{"compound": "1T-PdTe2", "method": "optB88-vdW", "density of states within about 0.4 eV of the Fermi level [states/eV per atom]": 0.471}
{"compound": "Ti2S3", "space_group": "No. 148", "method": "r2SCAN", "density of states within about 0.4 eV of the Fermi level [states/eV per atom]": 0.601}
{"compound": "Fe5Al8", "space_group": "I-43m", "method": "r2SCAN+rVV10", "density of states within about 0.4 eV of the Fermi level [states/eV per atom]": 0.347, "spin polarisation near the Fermi level [%]": -32.46, "largest spin moment on one atom [μB]": 2.181}
{"compound": "La6Ge2AsTe3", "space_group": "P-1", "system": "neutral La vacancy (next to 1 As, 2 Ge and 3 Te), 36-atom cell", "method": "PBEsol", "density of states within about 0.4 eV of the Fermi level [states/eV per atom]": 0.392}
{"compound": "TaPt2S3Se3", "space_group": "P3m1", "system": "neutral Pt vacancy (site 2 of 2), 36-atom cell", "method": "r2SCAN+D3(BJ)", "density of states within about 0.4 eV of the Fermi level [states/eV per atom]": 0.270}
{"compound": "Mg3La4Co2", "space_group": "No. 10", "method": "AM05", "density of states within about 0.4 eV of the Fermi level [states/eV per atom]": 0.955}
{"compound": "Sn3Si5C6Ge2", "space_group": "No. 1", "system": "point defect Al_Si (site 5 of 5), 1 out of 10", "method": "r2SCAN", "density of states within about 0.4 eV of the Fermi level [states/eV per atom]": 0.037}
{"compound": "CoNi3Cu2Al6", "space_group": "Amm2", "system": "neutral Cu-on-Ni antisite (site 1 of 3), 24-atom cell", "method": "LDA", "density of states within about 0.4 eV of the Fermi level [states/eV per atom]": 0.367}
{"compound": "CrRh3", "space_group": "No. 221", "method": "PBEsol", "density of states within about 0.4 eV of the Fermi level [states/eV per atom]": 0.996, "spin polarisation near the Fermi level [%]": 32.60, "largest spin moment on one atom [μB]": 1.714}
{"compound": "La2Pd3AuP4", "space_group": "No. 115", "system": "neutral point defect Au_Pd (4-fold site), 40-atom host supercell", "method": "PBEsol", "density of states within about 0.4 eV of the Fermi level [states/eV per atom]": 0.339}
{"compound": "Sr2GaAl7", "space_group": "P-4m2", "method": "PBEsol", "density of states within about 0.4 eV of the Fermi level [states/eV per atom]": 0.273}
{"compound": "YMnB4", "space_group": "No. 55", "method": "r2SCAN", "density of states within about 0.4 eV of the Fermi level [states/eV per atom]": 0.234, "spin polarisation near the Fermi level [%]": 20.85, "largest spin moment on one atom [μB]": 2.059}
{"compound": "Pd4Al", "space_group": "No. 198", "method": "WC", "density of states within about 0.4 eV of the Fermi level [states/eV per atom]": 0.683}
{"compound": "CuO", "space_group": "No. 87", "system": "neutral point defect V_Cu, 32-atom host supercell", "method": "HSEsol", "density of states within about 0.4 eV of the Fermi level [states/eV per atom]": 0.344}
{"compound": "RuRhCoAl3", "space_group": "No. 99", "system": "point defect Zn_Al (next to 4 Rh and 4 Ru), 1 out of 12", "method": "PBEsol", "density of states within about 0.4 eV of the Fermi level [states/eV per atom]": 0.488}
{"compound": "LaNiSiN", "space_group": "P4/nmm", "system": "neutral La vacancy, 32-atom cell", "method": "PBEsol", "density of states within about 0.4 eV of the Fermi level [states/eV per atom]": 0.449}
{"compound": "AgCuPS4", "space_group": "No. 82", "system": "point defect Ge_P, 1 out of 5", "method": "HSE06", "density of states within about 0.4 eV of the Fermi level [states/eV per atom]": 0.500}
{"compound": "B27 TiSi", "system": "point defect Pt_Si, 1 out of 16", "method": "r2SCAN+SOC", "density of states within about 0.4 eV of the Fermi level [states/eV per atom]": 0.481}
{"compound": "Hf4O", "space_group": "No. 221", "method": "HISS", "density of states within about 0.4 eV of the Fermi level [states/eV per atom]": 0.443}
{"compound": "Co3Si4", "space_group": "C2/m", "method": "LDA", "density of states within about 0.4 eV of the Fermi level [states/eV per atom]": 0.747}
{"compound": "Ti2VMo5N4", "space_group": "No. 25", "method": "HSE06", "density of states within about 0.4 eV of the Fermi level [states/eV per atom]": 0.393}
{"compound": "PtTe2", "space_group": "P-3m1", "system": "In substituting for Pt, 1 in 9", "method": "r2SCAN+rVV10", "remark": "doubtful: it relaxed to a cell whose proportions differ from the given one's by over 8%", "density of states within about 0.4 eV of the Fermi level [states/eV per atom]": 0.381}
{"compound": "Mg2Si", "space_group": "No. 62", "method": "OFR2", "density of states within about 0.4 eV of the Fermi level [states/eV per atom]": 0.198}
{"compound": "Mg2ScZrAu2Ag2", "space_group": "No. 115", "method": "M11-L", "density of states within about 0.4 eV of the Fermi level [states/eV per atom]": 0.552}